N₂H₄* dissociation to 2 NH₂* on Rh(111) pre-covered with 11.9 F atoms/nm² (1.01 nm² cell) was studied in r²SCAN+rVV10//rev-vdW-DF2 (remark: not checked against measurements; the layer rearranges into a higher form than its reference, and a lower one may exist; the slab's lower magnetic state isn't used), where its reaction energy (each species adsorbed separately) equals 0.44 eV.
Within rev-vdW-DF2//r²SCAN+rVV10, the etch step (*CH2)SiF(CH3)2 + HF(g) + NH3(g) → *CH3 + NH3(g) + SiF2(CH3)2(g) (HF breaking the last Si-C back bond, with NH3 as the proton's relay) on α-cristobalite SiO₂(101) at a single-silanol coverage of 4.9 groups/nm² (1.63 nm² cell) (remark: not checked against measurements) is found to have a reaction energy (from the separated reactants to the separated products) of -1.10 eV, a reaction energy (from the separated reactants to the adsorbed products, before desorption) of -2.13 eV and a desorption energy of both gaseous products of 1.03 eV.